Computed values

We ran DFT-PBEsol on a Li-for-Hg substitution (Li<sub>Hg</sub>) in HgGa<sub>2</sub>Se<sub>3</sub>Te (space group #1) (1 in 5) and found that its calculated largest eigenvalue gap in the neighborhood of the Fermi level is 0.922 eV and its calculated energy of the lowest unoccupied state relative to the highest occupied state is 0.000 eV. We ran DFT-r2SCAN on MgHgZn2Te2Se2 (space group P1) and found that its hole effective mass (harmonic mean over directions) is 0.282 m_0, its G<sub>H</sub> is 19.86 GPa, its E<sub>Hill</sub> is 52.57 GPa, its energy relative to the composition-weighted average of MgHgZn<sub>2</sub>Te<sub>4</sub> and MgHgZn<sub>2</sub>Se<sub>4</sub> in their I-4 forms is 10.11 meV/atom, its ν (Hill average) is 0.323 and its polycrystalline longitudinal sound velocity is 3.663 km s⁻¹. When Ag substituting for Pt in SrPtAl6 (space group P4/mmm) (1 in 4) is calculated with DFT-PBEsol, the near-Fermi-level density of states (DOS, window half-width ≈ 0.4 eV) is 0.287 states/eV per atom. We ran DFT-PBEsol on the (1 0 0) surface plane of In<sub>3</sub>Al<sub>2</sub>N<sub>2</sub>P<sub>3</sub> (space group #44) (3.8 Å film) and found that its E<sub>surf</sub> is 0.70 J m-2. We ran DFT-r2SCAN on a neutral Sc-on-Ga antisite in Sc5In4Ga (space group P4/mmm) (40-atom cell, from the pure elements) and found that its ΔE<sub>f</sub> is 1.59 eV. When the (11-20) surface plane of Sn<sub>4</sub>GeTe<sub>5</sub> (space group #166) (8.8 Å film) is calculated with DFT-PBEsol, the E<sub>vac</sub> − E<sub>VBM</sub> is 4.45 eV. We ran AM05 on a neutral La-on-Au antisite defect (La<sub>Au</sub>) in SrLaAuSTe<sub>2</sub> (space group #63) (36-atom cell) (remark: doubtful: the moment doesn't fit the electron count, so bands are partly filled on this k-mesh) and found that its calculated largest eigenvalue gap in the neighborhood of the Fermi level is 0.760 eV and its calculated energy of the lowest unoccupied state relative to the highest occupied state is 0.000 eV. When an Y-for-Sn substitution (Y<sub>Sn</sub>) in δ-AuSn (space group #194) (12.5% Y) is calculated with revTPSS, the near-Fermi-level density of states (DOS, window half-width ≈ 0.4 eV) is 0.390 states/eV per atom. We ran DFT-PBEsol on Mo<sub>3</sub>WAu<sub>8</sub> (space group #44) and found that its mean atomic volume is 16.3 A^3/atom. When Ca2Ag6Zn (space group P-3m1) is calculated with DFT-PBEsol, the bulk modulus B is 74 GPa. We ran DFT-PBEsol on a neutral Hf vacancy defect (Vac<sub>Hf</sub>) (site 1 of 5) in Hf<sub>12</sub>ZrAl<sub>3</sub> (space group #123) (32-atom cell) and found that its near-Fermi-level density of states (DOS, window half-width ≈ 0.4 eV) is 0.976 states/eV per atom. When the (11-20) surface plane of Zr<sub>2</sub>PtPdGa<sub>2</sub> (space group #187) (6.7 Å film) is calculated with DFT-PBEsol, the work function φ is 4.60 eV.